CeZrN2Se in P3m1
functional: r2SCAN meta-GGA
net moment: 0.00 μB per atom